{"formula": "amorphous Al2O3 capacitor with TiN(001) electrodes and 5.2 excess O atoms per nm²", "case": "N atom (bonded to 6 Ti at 2.10 to 2.12 Å; 4.3 Å into the electrode from the electrode's outer plane) in a stack", "xc": "r²SCAN ΔSCF", "remark": "atoms' shifts narrowly missed their lab check; one small model of the interface; the stack has a lower, rebuilt form", "BE(N 1s) from the Fermi level after calibration against a single measured line [eV]": 397.29, "XPS binding-energy shift of N 1s referenced to the average line in the electrode's interior [eV]": 0.00}
{"formula": "Al(SiH3)⁻ + H dissociation channel of electron attachment to an isolated AlH(SiH3) molecule", "xc": "B2GP-PLYP-D3(BJ)//ωB97X-D3(BJ)", "remark": "not checked against measurements", "0 K thermochemical threshold energy [eV]": 1.51}
{"formula": "zinc-blende GaAs", "sg": "F-43m", "case": "C on As's site, charge -1", "xc": "r²SCAN", "off-center displacement of C [angstrom]": 0.00}
{"formula": "gas-phase dissociation Ru(allyl)Cl(CO) → Ru(allyl)Cl + CO", "xc": "B2GP-PLYP-D3(BJ)//ωB97X-D3(BJ)", "remark": "not checked against measurements", "BDE(0 K) [eV]": 2.35}
{"formula": "decomposition of surface-bound SiCH₃ to surface-bound CH₃ and silicon adatom on W(110)", "xc": "optB88-vdW//rev-vdW-DF2", "remark": "not checked against measurements", "ΔE_rxn (species adsorbed separately) [eV]": 0.10}
{"formula": "amorphous InGaZnO4 of low density (5.53 g/cm³)", "case": "Ga atom (bonded to 4 O; 3.28 Å from the defect) at interstitial H (charge -1; as H on metal; nearest metals Zn at 1.6 Å, Zn at 1.7 Å, In at 2.3 Å, Ga at 3.3 Å and Zn at 3.5 Å)", "xc": "LAK on r²SCAN geometries", "remark": "such values missed their lab check; a learned potential made the glass; usually not the lowest form at this charge", "NQCC C_Q for Ga-71 [MHz]": 13.3}
{"formula": "acetylacetonate adsorbed on Mo(321)", "case": "1.11 nm² cell, acac: acetylacetonate", "xc": "RPBE//rev-vdW-DF2", "remark": "not checked against measurements; at best metastable in rev-vdW-DF2; a forced packing, past saturation", "average formation energy ΔE_form per adsorbed species at 5.4 adsorbates/nm², with gaseous CH4, H2O and H2 as references [eV]": 6.79}
{"formula": "monoclinic (P21/c) HfO2 with Al on 12.5% of the cation sites and compensating vacancies on 3.12% of the O sites", "case": "clamped to the polar phase's (001) plane at -2% biaxial strain, in its own lowest orientation, one quasi-random Hf28Al4O62 cell", "xc": "GGA-PBEsol", "remark": "not checked against measurements", "calculated band-gap energy (counting any defect levels) [eV]": 3.92}